r²SCAN+rVV10 gives IrPSe in Pca2₁, orthorhombic a bulk modulus of 189 GPa. DFT-r2SCAN predicts that AlBS₃ in P6₃, hexagonal has a mean linear thermal expansion at 300 K in the full quasi-harmonic approximation by r2SCAN of 6.2 10⁻⁶/K and a share of the positive part of the expansion at 300 K that modes with a negative Grüneisen parameter cancel, by r2SCAN of 30 %. r²SCAN+U predicts that Rh₃Ni₂O₈ in R3̄m, rhombohedral has a bulk modulus of 105 GPa. r²SCAN with independent particles and HSE06's gap, where absorption reaches 1 per μm gives Ti₂ZrZn₃N₆ in P31m, trigonal (gap: HSE06, wavelength: 589, thickness: 500) (remark: by direct transitions alone, 0.37 eV above the indirect gap) a photon energy at which absorption reaches 1 per μm of 2.92 eV. r²SCAN+rVV10 gives Be₅SiAs₂Se₄ in P4̄m2, tetragonal a density of 4.22 g/cm³, an energy above competing phases of 10 meV/atom and a cohesive energy of 4.15 eV/atom. r²SCAN, for the best-conducting or the mean polarisation predicts that PdCuGe in P-62m (remark: above a zero of ε1 at 2.31 eV that is too damped to count) has an energy of the lowest plasmon for the best-conducting or the mean polarisation of 15.99 eV. PET-OMAD, anharmonic (SCPH), on a structure that the potential relaxed and DFT didn't predicts that Cd₃Mg₅Ag₂Br₁₈ in P321, trigonal (temperature: 300) has a lowest static frequency in the superlattice at 300 K by SCPH in a learned potential of 15 cm⁻¹, a static frequency of the softest mode that doubles the cell at 300 K by SCPH in a learned potential of 15 cm⁻¹, a static frequency of the lowest optical mode at Γ, if it's polar, at 300 K by SCPH in a learned potential of 29 cm⁻¹, an anharmonicity σ, with zero-point motion, at 300 K by SCPH in a learned potential of 0.36, a vibrational free energy at 300 K by SCPH in a learned potential of -54.7 meV per atom and a temperature from which it is stable by SCPH in a learned potential of 0.0 K. DFT-r2SCAN predicts that Pt₃CaO₆ in C2/m, monoclinic has a lattice thermal conductivity along a at 300 K by the Boltzmann equation in r2SCAN of 22.57 W/(m K), a lattice thermal conductivity along b at 300 K by the Boltzmann equation in r2SCAN of 26.75 W/(m K), a lattice thermal conductivity along c at 300 K by the Boltzmann equation in r2SCAN of 9.88 W/(m K), a free path beyond which half of the heat is carried at 300 K by the Boltzmann equation in r2SCAN of 71.5 nm, a mean lattice thermal conductivity with one isotope of each element at 300 K by the Boltzmann equation in r2SCAN of 18.67 W/(m K) and a share of the heat-carrying phonons' scattering that is by four-phonon collisions at 300 K by the Boltzmann equation in r2SCAN of 5.7 %. r²SCAN+rVV10 predicts that Cu₃K₂Se₃ in Cmcm, orthorhombic has a net moment of 0.00 μB/atom. r²SCAN+U gives V₂Ti₅O₁₃ in P1̄, triclinic an energy of formation of -3.09 eV/atom. r²SCAN+rVV10 gives Ag2Hg3Ge3S6 in I-4m2 a ratio of the second-greatest to the greatest of the three principal plasma energies of 1, a share of sunlight that a flat surface absorbs of 56 %, a transmittance of daylight through a film 200 nm thick of 0.00 %, a plasmonic quality −ε1/ε2 at 555 nm of 0.00, a reflectance at 555 nm of 26 % and a contrast of the reflectance between polarisations at 555 nm of 6 points. an independent-particle absorption spectrum (r²SCAN, shifted to HSE06's gap) gives SrSb₂Te₁₀ in C222₁, orthorhombic a long-wave birefringence by independent particles of 0.370, a spread of the onset of absorption between polarisations of 0.04 eV, a long-wave refractive index by independent particles of 4.55, an electronic permittivity by independent particles of 20.73, a limiting solar efficiency of a film 50 nm thick of 24.7 % and a computed height of the onset of absorption above the band gap of 0.06 eV.